crystal  symmetry  system  theory  theoretical smallest direct gap [eV]
Cs2PdS2  Immm  (010) surface, t_film = 7.4 Å  HSE12s  2.110